formula & symmetry & case & theory & result \\
\hline
Sc4Zn3Si & R-3m & (10-10) surface, 5.4 Å film & DFT (r2SCAN) & work function Φ 3.43 eV \\
Al5AsTe2Se2 & Immm & - & DFT (PBEsol) & transverse wave speed c$_{T}$ in a polycrystalline solid 2.348 km s⁻¹; elastic Debye temperature θ$_{D}$ 282.9 K \\